First-principles data

Q: What does transition-state theory on HSE06-D3(BJ)//r2SCAN+rVV10 give for the reaction SnH3* → SnH* + H2(g) (elimination from an adsorbed fragment; the group's H leaves with one of its own H atoms) at two bonded surface atoms (Ge-SnH3 and Ge-H) on H/Si(110) surface, H-covered everywhere but the reaction site (1.25 nm² slab cell) (remark: not checked against measurements; a higher saddle may lie on the way; the surface rearranged as it relaxed)?
A: The log10 of the rate constant of crossing the barrier in s⁻¹ (400 °C) is 2.8, the log10 of the rate constant of crossing the barrier in s⁻¹ (600 °C) is 5.2, the log10 of the rate constant of crossing the barrier in s⁻¹ (800 °C) is 6.6 and the log10 of the rate constant of crossing the barrier in s⁻¹ (1000 °C) is 7.7.